| formula | system | theory | O–H distance in the transition state, breaking bond [Å] | transition-state imaginary-mode wavenumber with immobile slab atoms, sign dropped [cm^-1] | net atomic Bader charges summed over the adsorbate in the transition state [e] | change in forward activation energy on including zero-point energy [eV] |
|---|---|---|---|---|---|---|
| COOH* → CO₂* + H* on Al/Ru-terminated RuAl(110) | - | rev-vdW-DF2 | 1.42 | 1429 | -0.59 | -0.21 |
| reaction Hdmap* → dmap* + H* on Al/Cu-terminated η2-CuAl(001) (axes b < c < a) | Hdmap: 1-dimethylamino-2-propanol, dmap: 1-dimethylamino-2-propoxide | rev-vdW-DF2 | 1.26 | 1339 | -0.86 | -0.17 |
| HCOOH(ads) → HCOO(ads) + H(ads) on Mo(321) at a N(CH₃)₂ precoverage of 3.6 nm⁻² | A = 1.11 nm² | rev-vdW-DF2 | 1.25 | 1301 | -1.29 | -0.20 |
| decomposition of the OH adsorbate to H and O adatoms on aluminum-terminated Ni₂Al₃(10-11) | - | rev-vdW-DF2 | 1.35 | 1355 | -1.92 | -0.18 |
| dissociation of adsorbed CH₃OH to adsorbed CH₃O and H on Ru(0001) with 2.5 preadsorbed acetylacetonate ligands per nm² | 1.59 nm² cell, acac: acetylacetonate | rev-vdW-DF2 | 1.40 | 1100 | -0.36 | -0.25 |